## amorphous Al₂O₃ with 7.2 × 10¹⁴ F atoms/cm², MoF6 adsorbed, 1.11 nm² periodic slab model
transition-state theory on optB88-vdW//r²SCAN+rVV10 results
remark: not checked against measurements; a lower, reacted state exists; includes a rearrangement of the surface; one patch of a glass that a learned potential made; the slab has a lower form
Arrhenius activation energy Ea,des for desorption of the intact molecule, T = 250 °C: 1.77 eV
lg(k_des/s⁻¹), molecular desorption, T = 150 °C: -3.2
lg(k_des/s⁻¹), molecular desorption, T = 250 °C: 0.9
lg(k_des/s⁻¹), molecular desorption, T = 350 °C: 3.6
lg(k_des/s⁻¹), molecular desorption, T = 450 °C: 5.6

## clean (110) surface of tungsten, CF3COOH adsorbed, 1.13 nm² periodic slab model
transition-state theory on optB88-vdW//r²SCAN+rVV10 results
remark: not checked against measurements
Arrhenius activation energy Ea,des for desorption of the intact molecule, T = 250 °C: 2.15 eV
lg(k_des/s⁻¹), molecular desorption, T = 150 °C: -6.9
lg(k_des/s⁻¹), molecular desorption, T = 250 °C: -2.0
lg(k_des/s⁻¹), molecular desorption, T = 350 °C: 1.3
lg(k_des/s⁻¹), molecular desorption, T = 450 °C: 3.7